First-principles data

amorphous InGaZnO4, O atom (neighbours Ga at 1.91 Å (which has 4 O), Zn at 2.10 Å (4 O), In at 2.17 Å (4 O), Zn at 2.19 Å (4 O); 2.59 Å from the defect) at interstitial H (charge 0; as H on metal; nearest metals Zn at 1.8 Å, Zn at 2.7 Å, Ga at 3.0 Å, Ga at 3.3 Å and Ga at 3.3 Å) by DFT-r2SCAN (remark: a learned potential made the glass; this form is never the stable one in HSE06) -> isotropic ¹⁷O hyperfine coupling -30.2 MHz, principal ¹⁷O hyperfine value (smallest in size) -19.0 MHz, principal ¹⁷O hyperfine value (middle in size) -19.2 MHz, principal ¹⁷O hyperfine value (largest in size) -52.3 MHz
amorphous In-Ga-Zn oxide (In:Ga:Zn = 2:1:1), O atom (neighbours Zn at 1.86 Å (which has 3 O), In at 2.21 Å (6 O), In at 2.22 Å (5 O), In at 2.29 Å (5 O); 2.74 Å from the defect) at an O vacancy (charge +1; the missing O was bonded to 3 In and 1 Zn; nearest metals In at 2.0 Å, Zn at 2.1 Å, In at 2.3 Å, In at 2.3 Å and In at 3.7 Å) by DFT-r2SCAN (remark: not checked against measurements; a learned potential made the glass; it may ionize in a larger cell; this form is never the stable one in HSE06) -> isotropic ¹⁷O hyperfine coupling -77.0 MHz, principal ¹⁷O hyperfine value (smallest in size) -68.0 MHz, principal ¹⁷O hyperfine value (middle in size) -68.0 MHz, principal ¹⁷O hyperfine value (largest in size) -96.0 MHz